Crystal; Symmetry; Case; Functional; Remark; Result
low-density amorphous InGaZnO4 (5.53 g/cm³); -; "Zn atom (bonded to 4 O; 2.70 Å from the defect) at interstitial H (charge -1; as a hydroxyl; nearest metals In at 2.5 Å, In at 2.7 Å, Zn at 2.7 Å, In at 2.7 Å and In at 2.9 Å)"; r2SCAN; "such values missed their lab check; a learned potential made the glass; metals trap two of the electrons, and in HSE06 such forms are almost never as stable as charge +1; includes a lasting rearrangement of the glass"; "nuclear quadrupole coupling constant C_Q of ⁶⁷Zn 22.4 MHz; electric field gradient asymmetry parameter 0.63"
cubic elemental silicon (Si); Fd-3m; Ti_Si at the (111) CTB, charge 0; PBEsol on rescaled r2SCAN geometries (VASP); not checked against measurements; "E_seg at the site nearest the fault plane, negative for binding -0.028 eV; ΔE_seg (most favorable site near the fault, negative = segregation favored) -0.033 eV"
bare (001)-oriented monoclinic HfO2 surface; -; ordered monolayer of the carboxylic acid C3H6O2 (R-COOH → RCOO* + H*, R = ethyl, H* on a surface anion), 3.79 molecules per nm², 1 per cell; r2SCAN+rVV10 on rev-vdW-DF2 geometries; "this kind of calculation missed its lab check; such changes were mostly too negative; includes a rearrangement of the surface"; work function shift relative to the uncoated surface, from the vacuum potential step in the absence of band bending -1.98 eV
methylated a-SiO2 representing SiOCH, with surface densities of 2.8 nm⁻² for Si-CH3 and 1.4 nm⁻² for OH; -; reaction O-H* + BuCHCH2 → O-(BuCHCH2·H)* (BuCHCH2 = 1-hexene), 1.45 nm² cell, gas at 10 Pa; transition-state theory on HSE06-D3(BJ)//r2SCAN+rVV10; "r2SCAN+rVV10 missed its lab check on sticking probabilities; one patch of a glass that a learned potential made; the slab may have a lower form"; "activation energy of the reaction from the adsorbed state, from the local Arrhenius slope at 250 °C 1.90 eV; log10 of the first-order rate constant for reaction of the adsorbed species, in s⁻¹, at 250 °C -6.7; decadic logarithm of the reverse reaction rate constant, k in s⁻¹, at 250 °C -8.6; log10 of the reactive sticking probability at 250 °C -17.5"